crystal & theory & remark & result \\
\hline
MnW gate on amorphous alumina & r2SCAN with HSE06 band edges & a learned potential made the glass; doubtful & p-type SBH 4.28 eV \\
Cmc2$_1$ Ge$_2$ON$_2$ (110)/Pmc2$_1$ ScAlN$_2$ (010) [wurtzite (10-10)] heterojunction, fit 2 & r2SCAN+rVV10 with HSE06 band edges & - & valence band step from ScAlN$_2$ to Ge$_2$ON$_2$ -0.660 eV; conduction band step from ScAlN$_2$ to Ge$_2$ON$_2$ -0.412 eV \\
Pnnm nickel diantimonide (010)/Cmc2$_1$ Bi$_2$GeO$_5$ (100) junction & r2SCAN+rVV10 & this method failed a lab check: work of separation & work per unit area to separate the interface into two free surfaces 0.670 J/m² \\
Pnma AlO2H(100) on P63/mmc Al5C3N(0001) & r2SCAN+rVV10 & - & work per unit area to separate the interface into two free surfaces 0.910 J/m²; shortest distance across the interface 1.10 Å; interface dipole (ID) -1.16 eV \\